RuO(OH)* dissociation into RuO* and OH* on Ru(0001)
functional: harmonic transition-state theory on RPBE//rev-vdW-DF2
log10 of the forward rate coefficient in s⁻¹ at 200 °C: 5.1
log10 of the forward rate coefficient in s⁻¹ at 300 °C: 6.5
log10 of the forward rate coefficient in s⁻¹ at 400 °C: 7.4
300 °C reverse rate constant per site at unit coverages, log10(k/s⁻¹): 6.8

detachment of NO from surface-bound Mo(NO), with both NO and Mo staying adsorbed, on Mo(321)
functional: harmonic transition-state theory on r2SCAN+rVV10//rev-vdW-DF2
remark: the same calculation in rev-vdW-DF2 missed its lab check on barriers; a ligand is bound by another atom than usual
log10 of the forward rate coefficient in s⁻¹ at 200 °C: 6.5
log10 of the forward rate coefficient in s⁻¹ at 300 °C: 7.7
log10 of the forward rate coefficient in s⁻¹ at 400 °C: 8.5

elementary step CH3C(O)2CHC(CH2)O* + O* → CH3C(O)2CC(CH2)O* + OH* on Rh(211)
functional: harmonic transition-state theory on RPBE//rev-vdW-DF2
log10(k_f/s⁻¹) at 200 °C, per site at unit coverages: -4.7
log10(k_f/s⁻¹) at 300 °C, per site at unit coverages: -1.6
log10(k_f/s⁻¹) at 400 °C, per site at unit coverages: 0.6
300 °C reverse rate constant per site at unit coverages, log10(k/s⁻¹): -3.5